Calculated properties

At the rev-vdW-DF2 level, a layer of atomic O on the Si-terminated C49-TiSi2(021) surface (axes a < c < b, 9.8 O atoms/nm²) (remark: this method missed its lab check on pure metals; the real surface would probably be partly covered by its own adatoms; the layer reconstructs the surface, and other reconstructions may be lower) shows a mean adsorption energy per O atom (O taken from gaseous H2O minus H2, negative if exothermic) of -1.31 eV. At the BEEF-vdW on rescaled rev-vdW-DF2 geometries level, an adsorbed layer of atomic oxygen on the Ni/Si-terminated NiSi(010) surface (axes b < a < c, 10.4 O atoms/nm²) (remark: the same calculation in rev-vdW-DF2 missed its lab check on pure metals) shows a mean adsorption energy per O atom (O taken from gaseous H2O minus H2, negative if exothermic) of -1.11 eV.